DFT results

| compound | system | method | remark | shortest bond from adsorbate F to surface Hf [angstrom] | largest Δd(C-F) on adsorption [angstrom] | largest Δd(C-H) on adsorption [angstrom] |
|---|---|---|---|---|---|---|
| CH2F2 adsorbate on non-crystalline HfO2 with an areal density of 6.7 OH groups per nm² | adsorbed without dissociation, 0.84/nm² | r²SCAN+rVV10 | one small patch, and a learned potential made the glass | 2.56 | 0.027 | -0.004 |